| formula | space group | case | functional | remark | result |
|---|---|---|---|---|---|
| Hf6ZrNbN8 | P3m1 | - | vdW-DF-C09 | doubtful: it includes the strain energy of another functional's geometry | heat of formation -2.13 eV atom⁻¹ |
| strontium metasilicate(010) surface | Pna21 | 11.3 Å film | HSE12s | - | CBM depth below vacuum 1.24 eV |